[OFR2] RhCa2 (Fm-3m), Pb_Rh, 1 out of 16: density of states within about 0.4 eV of the Fermi level = 0.544 states/eV per atom
[DFT (PBEsol)] Al5Ga2As4Sb3 (R3m), Sb_As^{0} (site 1 of 4), 42-atom cell, μ_i = μ_i(pure element) (remark: doubtful: it relaxed to a cell whose proportions differ from the given one's by over 8%): formation energy = 0.39 eV
[r²SCAN+rVV10] ZrTl4S4 (C2/m), Cs_Tl (4-fold site), 1 out of 12: substitution energy = -1.39 eV
[hybrid DFT (HSE06)] GaIn4As4Sb (Cm): calculated band gap = 0.25 eV
[hybrid DFT (HSE06)] Al3NiCa3Si2 (P-62m), (10-10) face, 5.9 Å slab: work function = 3.45 eV
[DFT (r2SCAN)] Ga4Cr2Sc (I4/mmm), (101) face, 3.9 Å slab (remark: doubtful: the cell's symmetry or starting geometry may have kept it from a lower structure): mean distance to the nearest neighbour = 2.405 Å, distance between the film's outermost nuclei = 2.477 Å, shortest distance between two atoms = 1.898 Å
[DFT (r2SCAN)] Cu2Sb2S5, Cd_Sb in a sheet, 1 out of 8: mean distance from the doped site to its 3 nearest neighbours = 2.449 Å
[hybrid DFT (HSE06)] BaSiSe3 (C2/m): electron effective mass = 0.71 electron masses